Calculations on a Be atom occupying a Si lattice site in alpha-quartz SiO2 (q = -1, S = 1/2, approximately C1 symmetry) with HSE yield a net spin on all the Be atoms of -0.01 electrons, a net spin on all the O atoms of 1.00 electrons and a net spin on all the Si atoms of 0.01 electrons.